Calculated properties

AlAs$_8$Ga$_7$ (space group F$\bar{4}$3m, #216), zinc substituting for gallium (Zn$_{Ga}$), ordered alloy, 24g, As×4 at 2.46 Å on average by r2SCAN with HSE06 band edges + a hydrogenic model with r2SCAN's band mass (remark: spin-orbit coupling matters here, and is left out; this method missed its lab check) → trap level E$_t$ − E$_v$ (0/1−) 0.04 eV, trap depth E$_c$ − E$_t$ (0/1−) 1.45 eV
diamond cubic Si, zinc–fluorine defect pair (Zn$_{Si}$–F$_{i}$), spin-polarized, total moment 2 μB at charge state +1 and 1 μB at charge state 0 by HSE06 hybrid DFT (remark: the spin is unsure) → trap level E$_t$ − E$_v$ (1+/0) 0.05 eV, trap depth E$_c$ − E$_t$ (1+/0) 1.09 eV
2H-AlN, calcium–silicon defect pair (Ca$_{Al}$–Si$_{Al}$), lowest-energy configuration for each charge state by DD-r2SCAN (remark: the spin is unsure; the pair may not be bound; not checked against measurements) → trap level E$_t$ − E$_v$ (2+/1+) 0.57 eV, dε(+2/+1)/dP, referenced to the VBM -4 meV/GPa, pressure derivative of the (+2/+1) level depth below the conduction-band minimum 48 meV/GPa
α-GeTe, oxygen substituting for tellurium (O$_{Te}$) by DD-RSH-CAM (remark: spin-orbit coupling matters here, and is left out; this method missed its lab check) → trap level E$_t$ − E$_v$ (0/3−) 0.21 eV, trap depth E$_c$ − E$_t$ (0/3−) 0.32 eV
adsorbed Ti atom on an isolated WSe$_2$ monolayer (2H polytype) with both in-plane lattice constants expanded by 4% by dielectric-dependent range-separated hybrid r2SCAN (remark: depends on the cell's size; the same atoms are lower as another defect; such values missed their lab check) → trap level E$_t$ − E$_v$ (0/1−) 1.96 eV, trap depth E$_c$ − E$_t$ (0/1−) -0.01 eV, ε(0/-1) − E$_{vac}$ -3.89 eV
monoclinic Ga$_2$O$_3$, sulfur substituting for oxygen (S$_{O}$), O site in a shell of 3 Ga, mean radius 1.91 Å, charge states +2 and +1 with net moments of 0 μB and 1 μB respectively by DD-r2SCAN (remark: one charge is never the lowest (negative U)) → trap level E$_t$ − E$_v$ (2+/1+) 2.63 eV, trap depth E$_c$ − E$_t$ (2+/1+) 2.91 eV
4H-CSi, boron–silicon defect pair (B$_{C}$–Si$_{C}$), lowest-energy configuration for each charge state by HSE06 hybrid DFT (remark: not checked against measurements) → trap level E$_t$ − E$_v$ (0/1−) 1.48 eV, dε(0/-1)/dP, referenced to the VBM 10 meV/GPa, pressure derivative of the (0/-1) level depth below the conduction-band minimum -7 meV/GPa
diamond (C), substitutional zirconium impurity (Zr$_{C}$), spin-polarized, total moment 1 μB at charge state +1 and 0 μB at charge state 0 by HSE06 hybrid DFT → trap level E$_t$ − E$_v$ (1+/0) 0.47 eV, trap depth E$_c$ − E$_t$ (1+/0) 4.82 eV
Al$_7$GaN$_8$ (space group Cm, #8), boron substituting for aluminum (B$_{Al}$), chemically ordered alloy, 4b site, 4 N neighbors, mean bond length 1.89 Å by r2SCAN with HSE06 band edges + a polaron self-interaction correction (remark: the host's gap may be too narrow) → trap level E$_t$ − E$_v$ (1+/0) 0.83 eV, trap depth E$_c$ − E$_t$ (1+/0) 4.40 eV
zeta-Nb$_2$O$_5$, argon interstitial defect (Ar$_{i}$) by r2SCAN with HSE06 band edges (remark: a lower state may be missing; the carriers may be the host's own; the host's gap is unsure; the carriers probably lie mostly on the host's atoms; the guest may have taken a host atom's site) → trap level E$_t$ − E$_v$ (4+/3+) 0.58 eV, trap depth E$_c$ − E$_t$ (4+/3+) 3.48 eV, trap level E$_t$ − E$_v$ (3+/2+) 1.64 eV, trap depth E$_c$ − E$_t$ (3+/2+) 2.42 eV, trap level E$_t$ − E$_v$ (2+/0) 1.99 eV, trap depth E$_c$ − E$_t$ (2+/0) 2.07 eV
Al$_3$As$_4$In (space group P$\bar{4}$3m, #215), ruthenium substituting for aluminum (Ru$_{Al}$), alloy with ordered site occupancies by r2SCAN with HSE06 band edges (remark: less sure for a partly filled d or f shell; a charge may not be stable) → trap level E$_t$ − E$_v$ (1−/2−) 1.94 eV, trap depth E$_c$ − E$_t$ (1−/2−) 0.22 eV
anatase O$_2$Ti (space group I4$_1$/amd, #141), copper substituting for titanium (Cu$_{Ti}$), spin-polarized, total moment 3 μB at charge state 0 and 2 μB at charge state -1 by DD-r2SCAN (remark: the same atoms are lower as another defect; the host itself traps this carrier about as well) → trap level E$_t$ − E$_v$ (0/1−) 1.02 eV, trap depth E$_c$ − E$_t$ (0/1−) 2.96 eV
α-Al$_2$O$_3$ (space group R$\bar{3}$c, #167), tantalum interstitial defect (Ta$_{i}$), spin state with total moment 2 μB for defect charge -1 and 1 μB for defect charge -2, metastable form of the defect at charge -2 by r2SCAN meta-GGA (remark: one charge is never the lowest (negative U); the spin is unsure; this method missed its lab check) → trap level E$_t$ − E$_v$ (1−/2−) 6.33 eV, trap depth E$_c$ − E$_t$ (1−/2−) 0.82 eV
Al$_2$MgO$_4$ spinel (space group Fd$\bar{3}$m, #227), titanium substituting for aluminum (Ti$_{Al}$) by HSE06 hybrid DFT (remark: less sure for a partly filled d or f shell; the host's gap may be too narrow; this method missed its lab check) → trap level E$_t$ − E$_v$ (1+/0) 3.97 eV, trap depth E$_c$ − E$_t$ (1+/0) 3.21 eV, trap level E$_t$ − E$_v$ (0/1−) 6.19 eV, trap depth E$_c$ − E$_t$ (0/1−) 0.99 eV
Al$_3$GaP$_4$ (space group P$\bar{4}$3m, #215), boron substituting for phosphorus (B$_{P}$), alloy with ordered site occupancies by r2SCAN with HSE06 band edges + a polaron self-interaction correction (remark: may be too deep; a charge may not be stable) → trap level E$_t$ − E$_v$ (1−/2−) 1.25 eV, trap depth E$_c$ − E$_t$ (1−/2−) 1.05 eV
BiSbTe$_3$ (space group P2/m, #10), arsenic substituting for tellurium (As$_{Te}$), ordered alloy, 2n, first shell of 1 Sb plus 2 Bi averaging 3.04 Å by DD-RSH-CAM + a hydrogenic model with r2SCAN's band mass (remark: an unsure finite-size correction; spin-orbit coupling matters here, and is left out; this method missed its lab check) → trap level E$_t$ − E$_v$ (0/1−) 0.00 eV, trap depth E$_c$ − E$_t$ (0/1−) 0.47 eV